Compound & Space group & System & Method & Remark & Result \\
\hline
AgAlP$_2$S$_6$ & P-31c & - & r²SCAN+rVV10 & - & barrier to sliding 1.39 meV/Å² \\
Ga$_3$Ni$_2$ & Cm & - & r²SCAN & - & density 7.98 g/cm³; energy above competing phases 61 meV/atom; cohesive energy 3.93 eV/atom; states at Fermi level 0.33 per eV per atom \\
TaCu3Po3Se & Cm & - & HSE06 & - & calculated least direct gap 1.41 eV; calculated band gap with spin-orbit coupling 0.56 eV \\
S$_{17}$Se$_6$Zn$_{24}$ & Pm & (010)-oriented surface & r²SCAN & - & surface energy 0.45 J/m2 \\
As$_3$B$_{14}$P$_{11}$ & P-4m2 & (001)-oriented surface & r²SCAN+rVV10 & may be polar & surface energy 2.09 J/m2 \\
Al$_3$CuTaW & P6$_3$mc & - & r²SCAN & - & shear modulus 133 GPa; Young's modulus 324 GPa \\
CoPdPt$_2$ & P4/mmm & (102)-oriented surface & RPBE & on (102), next to Co and Pt & barrier to splitting adsorbed O2 in RPBE 0.10 eV; energy of O2's fragments side by side in RPBE -2.44 eV \\
MgNb2O4 & Pbcn & - & r²SCAN & - & density 5.83 g/cm³; energy above competing phases -6 meV/atom; cohesive energy 6.45 eV/atom \\
CoGa$_3$Mo$_2$ & P4$_1$32 & - & LDA & - & shear modulus 105 GPa; Young's modulus 272 GPa \\
O$_{21}$TaTcW$_5$ & P1 & - & r²SCAN & - & magnetic moment 0.00 μB/atom \\
FeB2 & P213 & - & r²SCAN & - & calculated band gap 0.00 eV \\
Cd$_8$Hg$_4$Mg$_3$S$_{16}$Sn & P-4m2 & - & HSEsol & - & volume 24.7 Å³/atom \\